{"formula": "amorphous In-Ga-O with In:Ga = 1:2", "case": "O atom (bonded to 3 In and 1 Ga; 2.69 Å from the defect) at an O vacancy holding two H (charge 0; as two H on metals; the missing O was bonded to 1 In and 2 Ga; nearest metals Ga at 2.0 Å, Ga at 2.2 Å, In at 2.3 Å, Ga at 2.8 Å and Ga at 3.5 Å)", "xc": "r2SCAN", "remark": "not checked against measurements; a learned potential made the glass; with the core hole its sign may differ", "initial-state ΔBE(O 1s) vs. the O mean in the defect-free film [eV]": -0.32, "ΔEB(O 1s, initial state) with respect to the same site in the defect-free cell [eV]": -0.10}
{"formula": "Rh(C₂H₄)₂(acac)* on Rh(111) with 15.9 pre-adsorbed Zn* per nm²", "case": "1.57 nm² cell, acac: acetylacetonate", "xc": "RPBE//rev-vdW-DF2", "remark": "the same calculation in rev-vdW-DF2 missed its lab check on clean surfaces; it may split as it lands; it binds differently on the clean surface", "change in adsorption energy relative to the clean surface (positive = weaker binding) [eV]": -0.01}
{"formula": "nickel silicide NiSi", "sg": "Pnma", "case": "substitutional Cd on the Si site (CdSi), element-rich limits at μi = μi(pure element) or where a vacancy formation energy reaches zero, other compounds neglected", "xc": "RPBE on r2SCAN geometries", "remark": "not checked against measurements", "Cd impurity formation energy in the Ni-rich limit, referenced to bulk Cd [eV]": 0.59, "Cd impurity formation energy in the Si-rich limit, referenced to bulk Cd [eV]": 1.52}
{"formula": "GaN(0001), with three Cl for every four top Ga atoms", "case": "ligand transfer Cl* + Zn(C2H5)2 → C2H5* + ZnCl(C2H5), which hands C2H5 to a top Ga atom (originally bonded to 3 N and 2 Cl), 1.05 nm² cell", "xc": "HSE06-D3(BJ)//r2SCAN+rVV10", "remark": "not checked against measurements; the polar slab has an unscreened field", "E_ads of the reactant prior to reaction (more negative = stronger binding) [eV]": -0.76, "ΔE_rxn (separated reactants → adsorbed products, before desorption) [eV]": -0.90}
{"formula": "clean β-Ga₂O₃ (010) surface", "case": "ordered monolayer of the phosphonic acid C12H27O3P (R-PO(OH)2 → RPO3H* + H*, R = dodecyl, H* on a surface anion), surface density 1.46 molecules per nm², 1 in each cell", "xc": "rev-vdW-DF2", "remark": "protons moved, so the layer isn't quite the equation's product", "number of gauche defects in the tails [per cell]": 1, "mean molecule–substrate bond count [per molecule]": 2, "average O(molecule)–Ga(surface) bond distance [angstrom]": 1.84}
{"formula": "*MoO₂I₂ → *MoO₂I + *I on CO*-precovered Mo(110), 10.7 CO* nm⁻²", "case": "lateral cell area: 1.12 nm²", "xc": "harmonic transition-state theory on optB88-vdW//rev-vdW-DF2", "remark": "the same calculation in rev-vdW-DF2 missed its lab check on clean surfaces' barriers; the layer rearranges into a higher form than its reference, and a lower one may exist; the barrier may be too high, as the path starts above the reactants' lowest state; the saddle has no imaginary mode on a rigid slab; may be too fast, as any rise to the separated fragments isn't counted", "base-10 logarithm of the forward reaction rate constant in s⁻¹ at 200 °C": -0.9, "base-10 logarithm of the forward reaction rate constant in s⁻¹ at 300 °C": 1.4, "base-10 logarithm of the forward reaction rate constant in s⁻¹ at 400 °C": 3.0}
{"formula": "gaseous [AlBr3]2", "case": "name: aluminium tribromide dimer", "xc": "binary-encounter-Bethe (BEB) theory on G0W0 levels//ωB97X-D3(BJ)", "remark": "not checked against measurements", "k_ion (Maxwellian electrons, kBT = 2 eV) [m³/s]": 7.5e-16, "k_ion (Maxwellian electrons, kBT = 3 eV) [m³/s]": 6.8e-15, "k_ion (Maxwellian electrons, kBT = 5 eV) [m³/s]": 4.6e-14, "k_ion (Maxwellian electrons, kBT = 10 eV) [m³/s]": 2.3e-13}
{"formula": "TiN(111), with a full layer of O in the places of the next N, and H on one O in three", "case": "reaction O-H* + AlMe3 → O-AlMe2* + CH4 (first ligand exchange), 0.93 nm² cell", "xc": "r2SCAN+rVV10", "remark": "this method missed its lab check on barriers", "Ea (relative to the adsorbed state) [eV]": 0.21, "ETS − E(separated reactants) [eV]": -1.49, "reverse activation energy from the adsorbed products [eV]": 0.76}
{"formula": "β-Ga2O3 (C2/m) with S on 1.11% of the O sites (6.3×10²⁰ cm⁻³)", "case": "periodic array of neutral dopants, site beside 3 Ga (1 of them tetrahedral), at the undoped r2SCAN lattice, no spin-orbit coupling", "xc": "r2SCAN", "remark": "the same calculation in HSE06 missed its lab check; other states lie between the host-like edges", "theoretical change in Eg with doping (host-like valence edge to host-like conduction edge) [eV]": 0.102}
{"formula": "bare zinc-blende ZnS(110)", "case": "surface Zn atom (bonded to 3 S, and to Br of the adsorbate; 0.1 Å below the adsorbate-free surface's top heavy atom) beside reacted HBr (split into Br (on Zn) and H (on S)), coverage 0.82 per nm²", "xc": "r2SCAN+rVV10", "remark": "other products may be lower", "shortest Zn–S bond length [angstrom]": 2.31, "longest Zn–S bond length [angstrom]": 2.38, "Zn(surface)-Br(adsorbate) bond distance [angstrom]": 2.43}
{"formula": "rutile TiO2", "sg": "P42/mnm", "case": "Rh on Ti's site, net spin 1 μB at charge 0 and 0 μB at charge -1", "xc": "HISS", "remark": "depends on the cell's size; the host also self-traps holes; such barriers missed their lab check, and real ones can be far lower", "classical hole-capture energy barrier from the crossing of the configuration-coordinate curves, initial charge -1 [eV]": 0.21, "Eb (Marcus), hole capture, q = -1 [eV]": 0.18}
{"formula": "interstitial C near the interface of SiO2 on 4H-SiC(11-20)", "case": "1.3 Å into the amorphous SiO2 from interface 2, bonded to 1 C + 1 H + 1 O + 1 Si at charge +2, bonded to 1 O + 2 Si at charge -2, Fermi level at the VBM of 4H-SiC, against graphite", "xc": "r2SCAN", "remark": "one site in one model; the defect moves or rebonds away from this site; not checked against measurements", "defect formation energy in charge state +2 [eV]": 2.31, "defect formation energy in charge state +1 [eV]": 3.05, "defect formation energy in charge state 0 [eV]": 3.03}
{"formula": "non-crystalline In–Ga–Zn oxide with [In]:[Ga]:[Zn] = 2:1:3", "case": "O atom (bonded to 1 In, 1 Ga and 2 Zn; 3.58 Å from the defect) at an O vacancy holding one H (charge -1; as H on metal; the missing O was bonded to 2 In and 2 Zn; nearest metals Zn at 1.5 Å, In at 1.7 Å, Zn at 2.1 Å, In at 2.5 Å and In at 3.5 Å)", "xc": "r2SCAN", "remark": "such values missed their lab check; a learned potential made the glass; it may ionize in a larger cell; metals trap two of the electrons, and in HSE06 such forms are almost never as stable as charge +1", "oxygen-17 quadrupolar coupling C_Q [MHz]": 2.73, "asymmetry parameter η of the electric field gradient tensor": 0.41}
{"formula": "WH₃Cl₂ + SiH₄ → WH₄Cl + SiH₃Cl (gas-phase ligand exchange)", "xc": "CCSD(T)//ωB97X-D3(BJ)", "remark": "not checked against measurements; strong spin-orbit coupling is left out", "enthalpy change of the reaction at 298 K [kJ mol⁻¹]": 69.3}
{"formula": "Nb5 cluster on Ag(111)", "case": "unreacted on the surface", "xc": "r2SCAN+rVV10", "remark": "this method missed its lab check", "energy of the heaped or upright form relative to the flat-lying form [eV]": -0.07}
{"formula": "product complex for the gas-phase ligand-exchange reaction BHBr₂ + AlH₃ → BH₂Br + AlH₂Br", "case": "singlet state", "xc": "PW6B95-D3(BJ)//ωB97X-D3(BJ)", "remark": "not checked against measurements", "relative enthalpy at 298 K (vs. separated reactants) [kJ mol⁻¹]": -235.6}